Computed values

| Compound | Case | Functional | Remark | Initial-state O 1s binding-energy shift (relative to its element's mean in the defect-free film) [eV] | Initial-state O 1s binding-energy shift (relative to the same atom without the defect) [eV] |
|---|---|---|---|---|---|
| amorphous In-Ga oxide (In:Ga = 3:1) | O atom (bonded to 2 In and 1 Ga; 3.66 Å from the defect) at an O vacancy (charge 0; the missing O was bonded to 3 In; nearest metals In at 1.8 Å, In at 2.2 Å, In at 2.3 Å, In at 2.8 Å and Ga at 3.8 Å) | r2SCAN meta-GGA | not checked against measurements; a learned potential made the glass; with the core hole its sign may differ | 0.48 | 0.00 |